Calculated properties

formula & space group & theory & result & expt. \\
\hline
manganese ditelluride (MnTe$_2$) & Pnnm & r²SCAN & max. atomic-sphere spin moment m$_s$ 4.34 μ_B; average spin splitting in the highest 1 eV of occupied states 0.071 eV; average spin splitting in the lowest 1 eV of unoccupied states 0.089 eV; largest transport spin polarization 38 %; ΔE (lowest non-altermagnetic order minus lowest altermagnetic order) 28 meV per magnetic atom & MnTe2 (cubic, Pa-3): ordered moment = 5 μB (for Mn, 4.2 K) \\
Pt$_3$BiO$_8$ & P6$_3$mc & r²SCAN & bismuth 6s density of states at the Fermi energy per eV per bismuth atom 0.24; bismuth 6p density of states at the Fermi energy per eV per bismuth atom 0.036; platinum 5d density of states at the Fermi energy per eV per platinum atom 0.19; oxygen 2p density of states at the Fermi energy per eV per oxygen atom 0.17 & - \\